Computed values

A Ga atom (bonded to 4 O; 2.23 Å from the defect) at an O vacancy (charge +2; the missing O was bonded to 1 In, 2 Ga and 1 Zn; nearest metals Ga at 2.2 Å, Ga at 2.2 Å, In at 2.3 Å, Zn at 2.7 Å and In at 3.3 Å) in amorphous InGaZnO4 was studied in HSE06 on r²SCAN geometries (remark: such values missed their lab check; a learned potential made the glass), where its ⁷¹Ga quadrupolar coupling constant C_Q equals -7.0 MHz.